Calculated properties

Ag₂HgGeS₃Te (Cm, #8) by PET-OMAD-S (machine-learned potential) (remark: without LO-TO splitting) → highest optical phonon frequency at Γ 360 cm-1
parkerite-type Rh₃Bi₂Se₂, Cl dopant on a Se site, 1 out of 8 by hybrid DFT (HSE06) → ΔE_sub 0.35 eV
Mn₄Ir₂Rh₄Pt₂Al₃Ga (Fmm2, #42) by N12 (remark: doubtful: it includes the strain energy of another functional's geometry) → formation energy -0.59 eV/atom
InGa₂P₃ (C2, #5) by WC → theoretical energy band gap 1.19 eV
YMn₂Ga₂C (P4/mmm, #123), neutral Y interstitial, 24 atoms per supercell by r2SCAN+rVV10 → density of states N(E) averaged over approximately EF ± 0.4 eV 0.425 states/eV per atom, degree of spin polarisation around EF 15.19 %, net spin magnetic moment per cell 20.38 μB, highest spin magnetic moment among all atomic sites 2.719 μB
MgLaRhGe₂ (I-4m2, #119) by DFT (PBEsol) → C33 177.4 GPa, C44 68.54 GPa, Hill-averaged Poisson ratio 0.269, longitudinal wave velocity of the polycrystalline aggregate 5.002 km s⁻¹, polycrystalline transverse sound velocity 2.812 km s⁻¹, Debye temperature (elastic) 347.3 K
Pb₂SrCaTe₄ (P2/m, #10) by TM → theoretical energy band gap 1.65 eV
TaAg₄ (I4/m, #87) by r2SCAN+SOC → density of states N(E) averaged over approximately EF ± 0.4 eV 0.669 states/eV per atom
Rb₄HCl₃ (Cmmm, #65), I dopant on a Cl site (site 1 of 2), 1 out of 12 by HSEsol → theoretical largest energy gap near the Fermi level 4.522 eV, theoretical energy of the lowest unoccupied state relative to the highest occupied state 4.522 eV
SrAgZnSi₂ (I-4m2, #119) by HSEsol → density of states N(E) averaged over approximately EF ± 0.4 eV 0.189 states/eV per atom
NbIr (Pmma, #51), Mg dopant on a Nb site (site 2 of 2), 1 out of 12 by DFT (PBEsol) → ΔE_sub 0.85 eV
(100) Fe₄Pt₄Ni surface (I4/mmm, #139), 8.1 Å thick film by DFT (PBEsol) → nearest-neighbor distance averaged over all atoms 2.540 angstrom, vertical distance between the film's topmost and bottommost nuclei 6.627 angstrom, minimum atomic pair distance r_min 2.432 angstrom
AlB2-type manganese diboride, In dopant on a Mn site, 1 out of 8 by r2SCAN+SOC → density of states N(E) averaged over approximately EF ± 0.4 eV 0.242 states/eV per atom, net spin magnetic moment per cell 3.316 μB, highest spin magnetic moment among all atomic sites 3.426 μB, largest magnitude of the atomic orbital moment μL 0.006 μB
Cu₂CoSnSe₄ (copper cobalt tin selenide) (I-42m, #121), vanadium dopant on a Sn site, 1 out of 4 by DFT (PBEsol) (remark: doubtful: the moment doesn't fit the electron count, so bands are partly filled on this k-mesh) → theoretical energy of the lowest unoccupied state relative to the highest occupied state 0.000 eV
ScCoNiGa (F-43m, #216), neutral antisite Sc on the Co sublattice, 32-atom cell, μi = μi(pure element) by DFT (PBEsol) → formation enthalpy 1.17 eV
Sc4RhCo2Zn (R-3m), Ir substituting for Co, 25% Ir by PBEsol+DMFT → largest persistent d-electron local moment in the paramagnet 0.343 μB, largest instantaneous d-shell moment m_inst 1.475 μB